Task: estimate the RPBE ΔSCF on r2SCAN+rVV10 geometries result for a surface Cu atom (bonded to 9 Cu, and to N of the adsorbate; 0.1 Å above the adsorbate-free surface's top heavy atom) beside intact adsorbed SiH2(NMe2)2 on bare Cu(111) surface (coverage 1.14 per nm²) (remark: its lab check passed, but had no case like this).
Answer: core-level Cu 2p3/2 binding energy (from the Fermi level, calibrated to one measured line) 932.59 eV and core-level Cu 2p3/2 binding-energy shift (relative to the substrate's own line) -0.22 eV